Computed values

compound, symmetry, method, result
GeS3, C2, r2SCAN+rVV10, volume 24.2 Å³/atom
Gd2TaO5, No. 84, DFT-r2SCAN, energy of formation -3.43 eV/atom